formula & symmetry & case & functional & result & expt. \\
\hline
ordered inverse spinel Zn2TiO4 & - & - & DFT-r2SCAN & D_calc 5.34 g cm⁻³; energy above the convex hull of competing phases 13 meV per atom; cohesion energy 5.07 eV per atom & Zn2TiO4 (spinel, Fd-3m): density = 5.12 g/cm³ \\
rhombohedral HfTiN2 (hafnium titanium nitride) & #166 & (10-14) surface & DFT-r2SCAN & surface formation energy 1.56 J m⁻² & - \\
tetragonal Sc2ZrWO8 (scandium zirconium tungsten oxide) & #82 & - & DFT-r2SCAN & E_form -3.28 eV per atom & - \\
tetragonal TaMoN (tantalum molybdenum nitride) & #129 & - & PBEsol+DMFT at 600 K & smaller of the magnetic-ion shares of the valence and conduction band edge states in DMFT, taken as 0 when no gap exists or a wide band sets it 0.00 % & - \\